Task: estimate the HSE06@PBE result for ordered Cd₀.₅Zn₀.₅S (#156) (uniaxial strain ε = -3.6% along [0001]).
Answer: calculated smallest direct gap 2.581 eV

Q: What does HSE06@PBE give for hexagonal lanthana ((0001) in-plane biaxial strain of -1.6%)?
A: The calculated smallest direct gap is 5.850 eV.
Measurements on La2O3 (C-form, Ia-3) find an optical gap of 5.6 eV (film, onset of strong absorption, UV absorption edge).